{"compound": "OH-terminated amorphous SiO2 (4.1 OH nm⁻²)", "system": "band of the symmetric Si-O stretch of OH bonded to Si (one mode per cell) at the reacting site after the step O-H* + SiMe3Cl → O-SiMe3* + HCl, 1.5 nm² cell", "method": "PBEsol", "remark": "not checked against measurements; one small patch, and a learned potential made the glass; the product may have lower forms; rough, from few k-points", "infrared intensity (per cell, summed over both in-plane directions) [km/mol]": 44}